Simulation summary

Calculations on perovskite CaTiO3 with 1 W for Ti and 1 Ca vacancy in 8 formula units (lowest arrangement found, stress-free, space group P1, pseudocubic axes a ≤ b ≤ c) with PBEsol on r2SCAN+rVV10 geometries (remark: this method missed its lab check) yield an electronic contribution to the permittivity along a of 6.20, a bb component of the electronic dielectric tensor of 6.10 and an electronic (ion-clamped) permittivity along c of 6.20.
With r2SCAN ΔSCF, we obtain for an In atom (with a share of the trapped electrons; neighbours O at 2.15, 2.16, 2.22 and 2.22 Å; nearest metal In at 2.73 Å; 2.15 Å from the defect) at an O vacancy holding one H (charge -1; as H on metal; the missing O was bonded to 3 In and 1 Ga; nearest metals In at 2.0 Å, Ga at 2.1 Å, In at 2.2 Å, In at 2.2 Å and Zn at 3.3 Å) in In-Ga-Zn oxide (amorphous, 3:1:2 metal atomic ratio) (remark: not checked against measurements; a learned potential made the glass; it may ionize in a larger cell; metals trap two of the electrons, and in HSE06 such forms are almost never as stable as charge +1; without the cell's charged background, about 0.2 eV higher per unit of positive charge) an In 3d XPS binding energy shift vs. the mean over In atoms in the defect-free film of -0.46 eV.
Calculations on an O atom (bonded to 2 Ga and 1 Zn; 3.18 Å from the defect) at an O vacancy holding two H (charge +2; as one H on metal and a hydroxyl; the missing O was bonded to 3 Ga; nearest metals Ga at 1.5 Å, Zn at 2.9 Å, Ga at 3.0 Å, Ga at 3.0 Å and Ga at 3.0 Å) in amorphous In-Ga-Zn oxide (In:Ga:Zn = 1:4:1) with LAK on r2SCAN geometries (remark: such values missed their lab check; a learned potential made the glass; includes a lasting rearrangement of the glass) yield a ¹⁷O quadrupolar coupling constant C_Q of 4.78 MHz.
Calculations on an O atom (bonded to 4 In at 2.11 to 2.64 Å) in am-In2O3 (defect-free, melt-quenched sample 5) with r2SCAN with semicore states (remark: such values missed their lab check; a learned potential made the glass) yield a ¹⁷O quadrupolar coupling constant C_Q of 2.03 MHz.
Calculations on interstitial B in Bi3SbTe6 [R-3m] (an ordered alloy) with HSE06 (remark: a lower state may be missing; a further charge may be stable; this method missed its lab check) yield a highest stable defect charge state of 3 e and a q_min (lowest stable charge state) of 0.00 e.
Calculations on the Pb_Ta defect in ferroelectric lithium metatantalate with r2SCAN with HSE06 band edges (remark: a charge may not be stable; a further charge may be stable; this method missed its lab check) yield a highest stable defect charge state of 3 e.
With r2SCAN, we obtain for an O atom (bonded to 1 In and 3 Zn; 3.42 Å from the defect) at interstitial H (charge -1; as a hydroxyl; nearest metals In at 2.3 Å, Zn at 2.4 Å, In at 2.5 Å, In at 2.7 Å and In at 2.9 Å) in In-Ga-Zn oxide (amorphous, 10:1:1 metal atomic ratio) (remark: such values missed their lab check; a learned potential made the glass; it may ionize in a larger cell; metals trap two of the electrons, and in HSE06 such forms are almost never as stable as charge +1; includes a lasting rearrangement of the glass) a ¹⁷O quadrupolar coupling constant C_Q of -1.97 MHz and a η (EFG) of 0.78.
With rev-vdW-DF2//r2SCAN+rVV10, we obtain for the removal of one surface atom as GeCl(g) on Ge(111), with one Cl on each top Ge atom, after adsorbing 0.8 O per nm² (1.25 nm² cell) (remark: not checked against measurements; a rebuilt layer, which a real surface needn't reach; an upper bound) a ΔE_rem (minimum over sites found, any ligands supplied by the surface) of 2.71 eV.